* Y-Ni-In compound Y₃NiIn₅ (P6̄2m, #189), (101̄0) surface, 6.4 Å film: PBEsol work function 3.7 eV